Computed values

Ge5SiN8 [R-3m], Bi substituting for Ge (4-fold site), 1 in 10 / PBEsol+D3 (remark: doubtful) / total spin moment m$_s$ of the cell: 0.319 μ_B / largest local magnetic moment (spin contribution): 0.042 μ_B
AgNa$_4$Cl$_5$ [C2/m], S replacing Cl (site 3 of 3), 1 in every 15 substituted / DFT-PBEsol / total spin moment m$_s$ of the cell: 1 μ_B / largest local magnetic moment (spin contribution): 0.320 μ_B
ReNa$_5$O$_6$ [C2/m], neutral vacancy on the Na sublattice (site 2 of 3), 36-atom host supercell / DFT-PBEsol / total spin moment m$_s$ of the cell: 1 μ_B / largest local magnetic moment (spin contribution): 0.262 μ_B
alpha-alumina, N replacing O, 1 in every 24 substituted / DFT-PBE / total spin moment m$_s$ of the cell: 1 μ_B / largest local magnetic moment (spin contribution): 0.512 μ_B
Al$_2$In$_2$SbPAs$_2$ [Pm], Mg replacing In (next to 1 As, 1 P and 2 Sb), with 12.5% magnesium / DFT-r2SCAN (remark: doubtful) / total spin moment m$_s$ of the cell: 0.333 μ_B / largest local magnetic moment (spin contribution): 0.046 μ_B
zirconia [P4$_2$/nmc], Y replacing Zr, 1 in every 8 substituted / r²SCAN+rVV10 / total spin moment m$_s$ of the cell: 0.994 μ_B / largest local magnetic moment (spin contribution): 0.071 μ_B
Ga$_3$InN$_4$ [P3m1], neutral vacancy on the N sublattice (site 3 of 4), 32-atom host supercell / DFT (LDA) (remark: doubtful) / total spin moment m$_s$ of the cell: 0.146 μ_B / largest local magnetic moment (spin contribution): 0.030 μ_B
Al$_2$GaN$_3$ [P3m1], neutral vacancy on the N sublattice (site 3 of 6), 48-atom host supercell / DFT-PBEsol (remark: doubtful: the moment doesn't fit the electron count, so bands are partly filled on this k-mesh) / total spin moment m$_s$ of the cell: 0.500 μ_B / largest local magnetic moment (spin contribution): 0.043 μ_B
SnZnSi$_2$O$_7$ [C2], B replacing Si, 1 in every 6 substituted / r²SCAN+rVV10 / total spin moment m$_s$ of the cell: 1 μ_B / largest local magnetic moment (spin contribution): 0.348 μ_B
BeCd$_5$S$_3$Se$_3$ [P3m1], P replacing S (site 1 of 3), 1 in every 12 substituted / DFT-PBEsol (remark: doubtful: the moment doesn't fit the electron count, so bands are partly filled on this k-mesh) / total spin moment m$_s$ of the cell: 0.556 μ_B / largest local magnetic moment (spin contribution): 0.122 μ_B
BP [P63/mmc], neutral B vacancy, 48-atom cell / rVV10 (remark: doubtful: the moment doesn't fit the electron count, so bands are partly filled on this k-mesh) / total spin moment m$_s$ of the cell: 2.775 μ_B / largest local magnetic moment (spin contribution): 0.190 μ_B
phoenicochroite (Pb$_2$CrO$_5$), neutral antisite Cr on the Pb sublattice (5-fold site), 32-atom host supercell / DFT-r2SCAN / total spin moment m$_s$ of the cell: 4 μ_B / largest local magnetic moment (spin contribution): 2.365 μ_B
TiSiC$_2$ [Cm], N replacing C (site 3 of 10), 1 in every 20 substituted / DFT-r2SCAN (remark: doubtful) / total spin moment m$_s$ of the cell: 0.439 μ_B / largest local magnetic moment (spin contribution): 0.069 μ_B
AlScN$_2$ [P4/mmm], neutral vacancy on the Sc sublattice, 64-atom host supercell / r²SCAN+rVV10 (remark: doubtful) / total spin moment m$_s$ of the cell: 0.992 μ_B
H2NiO2 [P-3m1], N substituting for O, under +0.75% of biaxial strain in the (0001) plane, 16.7% N / DFT (LDA) / total spin moment m$_s$ of the cell: 4.999 μ_B / largest local magnetic moment (spin contribution): 1.302 μ_B
AlGaN$_2$ [P3m1], neutral vacancy on the N sublattice (next to 1 Al and 3 Ga), 32-atom host supercell / DFT-PBEsol (remark: doubtful) / total spin moment m$_s$ of the cell: 0.120 μ_B / largest local magnetic moment (spin contribution): 0.016 μ_B
GeSiO$_4$ [I4$_1$md], In replacing Ge, 1 in every 6 substituted / DFT-PBE (remark: doubtful) / total spin moment m$_s$ of the cell: 0.340 μ_B / largest local magnetic moment (spin contribution): 0.024 μ_B
diamond cubic silicon, neutral Si vacancy, 32-atom host supercell / DFT-r2SCAN (remark: doubtful) / total spin moment m$_s$ of the cell: 2 μ_B
ZnSc$_2$O$_4$ [R3m], neutral vacancy on the Sc sublattice (5-fold site), 28-atom host supercell / DFT-PBE / total spin moment m$_s$ of the cell: 3.002 μ_B / largest local magnetic moment (spin contribution): 0.340 μ_B
HgCd$_3$S$_3$Se [P3m1], neutral vacancy on the Cd sublattice (site 1 of 3), 32-atom host supercell / DFT-PBEsol (remark: doubtful) / total spin moment m$_s$ of the cell: 0.498 μ_B / largest local magnetic moment (spin contribution): 0.094 μ_B
FeCrO$_3$ [R32], Mn replacing Cr, 1 in every 8 substituted / DFT-PBEsol / total spin moment m$_s$ of the cell: 1 μ_B / largest local magnetic moment (spin contribution): 3.361 μ_B
Ga$_2$S$_2$Te [I4$_1$md], As replacing Te, with 12.5% arsenic / DFT-PBEsol / total spin moment m$_s$ of the cell: 1 μ_B / largest local magnetic moment (spin contribution): 0.785 μ_B
HCdOCl [P63mc], P substituting for O, 1 in 8 / DFT-PBE / total spin moment m$_s$ of the cell: 1 μ_B / largest local magnetic moment (spin contribution): 0.517 μ_B
Si$_3$C$_5$ [P-43m], neutral vacancy on the C sublattice (next to 4 C), 32-atom host supercell / DFT (LDA) (remark: doubtful) / total spin moment m$_s$ of the cell: 0.408 μ_B / largest local magnetic moment (spin contribution): 0.077 μ_B
In$_4$Te$_2$SeS [P3m1], Bi replacing Te (site 2 of 2), 12.5% Bi-doped, under -3% (0001) epitaxial strain / DFT (LDA) (remark: doubtful: the moment doesn't fit the electron count, so bands are partly filled on this k-mesh) / total spin moment m$_s$ of the cell: 0.667 μ_B / largest local magnetic moment (spin contribution): 0.265 μ_B
CuPt-type GaInAs$_2$, neutral antisite As on the In sublattice, 28-atom host supercell / mBJ (remark: doubtful) / total spin moment m$_s$ of the cell: 0.000 μ_B
lanthanum yttrium oxide [P2$_1$/m], neutral vacancy on the La sublattice, 30-atom host supercell / RPBE / total spin moment m$_s$ of the cell: 3 μ_B / largest local magnetic moment (spin contribution): 0.408 μ_B
Bi$_4$SSe$_5$, Pb replacing Bi (site 2 of 4) in a sheet, 1 in every 8 substituted / DFT-PBE (remark: doubtful: the moment doesn't fit the electron count, so bands are partly filled on this k-mesh) / total spin moment m$_s$ of the cell: 0.778 μ_B / largest local magnetic moment (spin contribution): 0.160 μ_B
InSc$_2$Y$_2$N$_5$ [C2/m], neutral vacancy on the Y sublattice, 30-atom host supercell / DFT-r2SCAN (remark: doubtful: the moment doesn't fit the electron count, so bands are partly filled on this k-mesh) / total spin moment m$_s$ of the cell: 2.491 μ_B / largest local magnetic moment (spin contribution): 0.264 μ_B
cesium calcium chloride [Cmmm], Y replacing Ca, -1.5% biaxial strain in the (110) plane (indexed on the ordered cell), 25% Y doping / DFT (LDA) (remark: doubtful: the moment doesn't fit the electron count, so bands are partly filled on this k-mesh) / total spin moment m$_s$ of the cell: 0.721 μ_B / largest local magnetic moment (spin contribution): 0.233 μ_B
dolomite MgCaC$_2$O$_6$ [R-3], Ga replacing C, 1 in every 8 substituted / DFT-PBEsol / total spin moment m$_s$ of the cell: 1 μ_B / largest local magnetic moment (spin contribution): 0.152 μ_B
MoVS$_2$Te$_2$ [P-6m2], As replacing S, with 25% arsenic / DFT-r2SCAN / total spin moment m$_s$ of the cell: 2.383 μ_B / largest local magnetic moment (spin contribution): 1.280 μ_B